Simulation summary

Formula  Space group  System  Functional  Remark  Result  experiment
beta-niobium subnitride  -  -  PBEsol  -  a-axis lattice constant 5.263 angstrom; length of lattice vector c 4.951 angstrom; crystal density 8.383 g/cm³; average nearest-neighbor distance 2.146 angstrom; minimum nearest-neighbour distance 2.145 angstrom  a = 5.267, c = 4.988 Å (β); Nb2N (hexagonal, P63/mmc): density 8.31 g/cm³ (theoretical density)
HfTiSe4  -  Sb_Hf in a sheet, 1-in-6 replacement  r2SCAN  -  a-axis lattice constant 3.688 angstrom; unit-cell parameter b 6.393 angstrom; vertical distance between the top and bottom atoms 3.126 angstrom; ⟨d⟩ from the doped site to its 6 NNs 2.727 angstrom; change in the in-plane area per atom 0.695 %  -
Al3Ni2  R-3m  Cu_Ni, x_Cu = 25%  PBEsol  -  a-axis lattice constant 2.752 angstrom; length of lattice vector c 30.89 angstrom; ⟨d⟩ from the doped site to its 12 NNs 2.637 angstrom; change in cell volume per atom 1.134 %  -
Fe5Co3  Im-3m  -  PBEsol  -  a-axis lattice constant 5.604 angstrom  -
GeSe  -  Sb substituting for Se in a sheet, under -1% of biaxial strain in its plane, 1 in 16  PBE  -  a-axis lattice constant 3.625 angstrom; vertical distance between the top and bottom atoms 1.987 angstrom; ⟨d⟩ from the doped site to its 3 NNs 2.689 angstrom; change in the in-plane area per atom 0.000 %  -
zinc-blende SiGe  -  P_Ge, 1-in-16 replacement  PBEsol  -  a-axis lattice constant 5.535 angstrom; ⟨d⟩ from the doped site to its 4 NNs 2.342 angstrom; change in cell volume per atom -1.173 %  -
MgZnGeO4  C2/m  N substituting for O (site 1 of 3), 12.5% N  PBE  -  a-axis lattice constant 10.37 angstrom; unit-cell parameter b 6.144 angstrom; length of lattice vector c 5.091 angstrom; average distance from the dopant site to its nearest neighbor 1.784 angstrom; change in cell volume per atom 0.501 %  -
2H Cu3Al martensite  -  -  r2SCAN  -  a-axis lattice constant 4.191 angstrom; unit-cell parameter b 5.133 angstrom; length of lattice vector c 4.484 angstrom  -
TaNb2WRu2  P4mm  Hf_Ta, 1-in-4 replacement  r2SCAN  -  a-axis lattice constant 3.195 angstrom; length of lattice vector c 9.553 angstrom; ⟨d⟩ from the doped site to its 8 NNs 2.799 angstrom; change in cell volume per atom 0.531 %  -
Ta2W2CN3  P3m1  P_N (next to 6 W), 1-in-12 replacement  PBEsol  -  a-axis lattice constant 2.937 angstrom; length of lattice vector c 11.48 angstrom; ⟨d⟩ from the doped site to its 6 NNs 2.311 angstrom; change in cell volume per atom 2.759 %  -
Li2ScInO4  I-4m2  Mn_Li (site 1 of 2), 1-in-8 replacement  PBEsol  -  a-axis lattice constant 4.297 angstrom; length of lattice vector c 9.281 angstrom; ⟨d⟩ from the doped site to its 4 NNs 2.156 angstrom; change in cell volume per atom 2.323 %  -
InAlPSb  R3m  -  PBEsol  -  a-axis lattice constant 4.212 angstrom; length of lattice vector c 21.09 angstrom  -
Sn3Si5  Amm2  -  PBEsol  -  a-axis lattice constant 4.081 angstrom; unit-cell parameter b 8.304 angstrom; length of lattice vector c 11.76 angstrom  -
Sr2MnFeO6  Fm-3m  Cr substituting for Mn, 1 in 4  PBE  doubtful  a-axis lattice constant 7.708 angstrom; ⟨d⟩ from the doped site to its 6 NNs 1.892 angstrom; change in cell volume per atom -0.155 %  -
NbW6  C2/m  -  PBE  -  a-axis lattice constant 18.40 angstrom; unit-cell parameter b 4.518 angstrom; length of lattice vector c 2.764 angstrom; crystal density 17.37 g/cm³; average nearest-neighbor distance 2.745 angstrom; β (conventional cell) 95.77 degrees  -
SnGe3Si8  Cm  -  PBE  -  a-axis lattice constant 20.64 angstrom; unit-cell parameter b 3.960 angstrom; length of lattice vector c 6.545 angstrom; crystal density 3.485 g/cm³; average nearest-neighbor distance 2.398 angstrom; β (conventional cell) 90.02 degrees  -